DFT results

formula & system & functional & remark & result \\
\hline
single N_Al defect 5.7 Å beneath the Al-terminated NiAl(100) surface & structural relaxation displaces nitrogen from the site & r²SCAN+rVV10 on rescaled rev-vdW-DF2 geometries & the same calculation in rev-vdW-DF2 missed its lab check on pure metals; the clean slab may be magnetic; run without spin, though it may be magnetic & ΔE$_{sub}$ (N from NH$_3$(g) − 3/2 H$_2$(g), Al to Al(s)) 4.79 eV \\
substitutional Ga on one Al site 4.7 Å below the Al-terminated θ-CuAl$_2$(001) surface & - & rev-vdW-DF2 & this method missed its lab check on pure metals & ΔE$_{sub}$ (Ga from GaH$_3$(g) − 3/2 H$_2$(g), Al to Al(s)) -1.30 eV \\
O in place of one Rh atom 2.2 Å below the stepped Rh(211) surface & O relaxes off the site & r²SCAN+rVV10 on rescaled rev-vdW-DF2 geometries & the same calculation in rev-vdW-DF2 missed its lab check on pure metals; the slab may have a lower magnetic state; metastable, as the impurity lies over 1 eV lower away from the site & O-for-Rh substitutional energy with μ(O) = E(H$_2$O, gas) − E(H$_2$, gas) and μ(Rh) = E(solid Rh) per atom 3.30 eV; energy change on moving the impurity to this site from an equivalent site 4.5 Å below the surface -0.33 eV \\
substitutional As at the Ir site 0.6 Å below the Si-terminated IrSi(011) surface & b < a < c setting, As relaxes off-site & RPBE on rescaled rev-vdW-DF2 geometries & the same calculation in rev-vdW-DF2 missed its lab check on pure metals & ΔE$_{sub}$ (As from AsH$_3$(g) − 3/2 H$_2$(g), Ir to Ir(s)) 0.40 eV \\
substitutional Sb at a site 3.0 Å below the Ru(10$\bar{1}$0) surface & - & rev-vdW-DF2 & this method missed its lab check on pure metals & ΔE$_{sub}$ (Sb from SbH$_3$(g) − 3/2 H$_2$(g), Ru to Ru(s)) -0.22 eV; energy change on moving the impurity to this site from an equivalent site 4.6 Å below the surface 0.20 eV \\
Cu_Ni defect at a site 1.7 Å under the (100) surface of ferromagnetically ordered Ni & - & BEEF-vdW on rescaled rev-vdW-DF2 geometries & the same calculation in rev-vdW-DF2 missed its lab check on pure metals & formation energy of substitutional Cu on the Ni site, referenced to solid Cu and ferromagnetic solid Ni 0.20 eV; energy change on moving the impurity to this site from an equivalent site 5.2 Å below the surface 0.06 eV \\
W in place of one Co atom 0.9 Å below the Co/Si-terminated CoSi(100) surface & - & RPBE on rescaled rev-vdW-DF2 geometries & the same calculation in rev-vdW-DF2 missed its lab check on pure metals; the clean slab may be magnetic & formation energy of substitutional W on the Co site, referenced to solid W and ferromagnetic solid Co 1.50 eV \\
Pt in place of one Nb atom 0.7 Å below the Si-terminated NbSi2(10-12) surface & - & BEEF-vdW on rescaled rev-vdW-DF2 geometries & the same calculation in rev-vdW-DF2 missed its lab check on pure metals & substitution energy of Pt for Nb relative to bulk Pt and bulk Nb -0.02 eV; energy change on moving the impurity to this site from an equivalent site 4.1 Å below the surface -1.57 eV \\
Mo in place of one Ni atom 1.7 Å below the Ni/Si-terminated NiSi(111) surface & axes b < a < c & RPBE on rescaled rev-vdW-DF2 geometries & the same calculation in rev-vdW-DF2 missed its lab check on pure metals & formation energy of substitutional Mo on the Ni site, referenced to solid Mo and ferromagnetic solid Ni 1.23 eV; energy change on moving the impurity to this site from an equivalent site 4.0 Å below the surface -0.06 eV \\
Cu_Co defect 3.8 Å beneath the Co/Si-terminated (110) surface of CoSi$_2$ & - & rev-vdW-DF2 & this method missed its lab check on pure metals & formation energy of substitutional Cu on the Co site, referenced to solid Cu and ferromagnetic solid Co 1.42 eV \\
Ge_Co defect at a site 4.0 Å under the (0001) surface of ferromagnetically ordered Co & - & r²SCAN+rVV10 on rescaled rev-vdW-DF2 geometries & the same calculation in rev-vdW-DF2 missed its lab check on pure metals & formation energy of substitutional Ge on the Co site, referenced to solid Ge and ferromagnetic solid Co -0.14 eV \\
substitutional Ga at a site 1.5 Å below the W(100) surface & - & BEEF-vdW on rescaled rev-vdW-DF2 geometries & the same calculation in rev-vdW-DF2 missed its lab check on pure metals & ΔE$_{sub}$ (Ga from GaH$_3$(g) − 3/2 H$_2$(g), W to W(s)) -0.40 eV; energy change on moving the impurity to this site from an equivalent site 4.6 Å below the surface -0.19 eV \\
Br in place of one Al atom in the top plane of the Al/Ir-terminated IrAl(110) surface & Br relaxes off the site & RPBE on rescaled rev-vdW-DF2 geometries & the same calculation in rev-vdW-DF2 missed its lab check on pure metals & Br-for-Al substitutional energy with μ(Br) = E(HBr, gas) − ½E(H$_2$, gas) and μ(Al) = E(solid Al) per atom 1.92 eV; energy change on moving the impurity to this site from an equivalent site 4.4 Å below the surface -5.64 eV \\
Si_Al defect 2.2 Å beneath the Al/Rh-terminated (110) surface of RhAl & - & BEEF-vdW on rescaled rev-vdW-DF2 geometries & the same calculation in rev-vdW-DF2 missed its lab check on pure metals & substitution energy of Si for Al relative to bulk Si and bulk Al 0.55 eV; energy change on moving the impurity to this site from an equivalent site 4.3 Å below the surface -0.24 eV \\
TiSi$_2$(111) (Strukturbericht C54, Si termination) with Pt on one top-plane Si site & crystal axes a, b, c in order of increasing length & r²SCAN+rVV10 on rescaled rev-vdW-DF2 geometries & the same calculation in rev-vdW-DF2 missed its lab check on pure metals; the clean surface is partly reconstructed; metastable, as the impurity lies lower away from the site & substitution energy of Pt for Si relative to bulk Pt and bulk Si 0.22 eV; energy change on moving the impurity to this site from an equivalent site 4.4 Å below the surface -0.05 eV \\
N in place of one Si atom in the top plane of the Si-terminated hexagonal MoSi2(10-11) surface & structural relaxation displaces nitrogen from the site & BEEF-vdW on rescaled rev-vdW-DF2 geometries & the same calculation in rev-vdW-DF2 missed its lab check on pure metals & ΔE$_{sub}$ (N from NH$_3$(g) − 3/2 H$_2$(g), Si to Si(s)) 1.05 eV; energy change on moving the impurity to this site from an equivalent site 4.5 Å below the surface -2.86 eV \\
substitutional Ti at a site 2.1 Å below the Mo(110) surface & - & rev-vdW-DF2 & this method missed its lab check on pure metals & substitution energy of Ti for Mo relative to bulk Ti and bulk Mo -0.92 eV; energy change on moving the impurity to this site from an equivalent site 4.4 Å below the surface -0.01 eV \\
single N_Al defect 1.1 Å beneath the Al-terminated Al$_3$Ti(110) surface & structural relaxation displaces nitrogen from the site & BEEF-vdW on rescaled rev-vdW-DF2 geometries & the same calculation in rev-vdW-DF2 missed its lab check on pure metals; metastable, as a structure with a displaced host atom lies lower & ΔE$_{sub}$ (N from NH$_3$(g) − 3/2 H$_2$(g), Al to Al(s)) 1.55 eV; energy change on moving the impurity to this site from an equivalent site 4.0 Å below the surface 0.15 eV \\
one W atom filling a single Al vacancy in the top atomic layer of the Al-terminated (110) facet of Al$_3$Ta & - & rev-vdW-DF2 & this method missed its lab check on pure metals & substitution energy of W for Al relative to bulk W and bulk Al 2.70 eV; energy change on moving the impurity to this site from an equivalent site 5.3 Å below the surface 0.86 eV \\
single Zn-for-Co substitution 4.1 Å under the mixed Al–Co termination of CoAl(110) & - & r²SCAN+rVV10 on rescaled rev-vdW-DF2 geometries & the same calculation in rev-vdW-DF2 missed its lab check on pure metals; the slab may have a lower magnetic state & formation energy of substitutional Zn on the Co site, referenced to solid Zn and ferromagnetic solid Co 1.68 eV \\
substitutional S at a site 3.8 Å below the Ir(100) surface & - & r²SCAN+rVV10 on rescaled rev-vdW-DF2 geometries & the same calculation in rev-vdW-DF2 missed its lab check on pure metals; the real surface reconstructs, unlike this one & S-for-Ir substitutional energy with μ(S) = E(H$_2$S, gas) − E(H$_2$, gas) and μ(Ir) = E(solid Ir) per atom 2.76 eV \\
niobium in place of an tantalum atom in amorphous TaN & site-averaged & r2SCAN & not checked against measurements; a learned potential made the glass & substitution energy with bulk Nb and bulk Ta as reference states -0.10 eV \\
iridium in place of an niobium atom in amorphous NbN & site-averaged & RPBE on r²SCAN geometries & not checked against measurements; a learned potential made the glass & substitution energy with bulk Ir and bulk Nb as reference states 2.46 eV \\
substitutional P at a site 3.6 Å below the Cu(100) surface & - & RPBE on rescaled rev-vdW-DF2 geometries & the same calculation in rev-vdW-DF2 missed its lab check on pure metals & ΔE$_{sub}$ (P from PH$_3$(g) − 3/2 H$_2$(g), Cu to Cu(s)) 0.32 eV; energy change on moving the impurity to this site from an equivalent site 5.4 Å below the surface 0.04 eV \\